the splitting of CH3N(CH3)CH2CH2* into N(CH3)2* and C2H4* on the Ni2Al3(10-11) surface with aluminum as the outermost layer was studied in rev-vdW-DF2 (remark: this method missed its lab check), where its Ea from the adsorbed reactant equals 1.24 eV.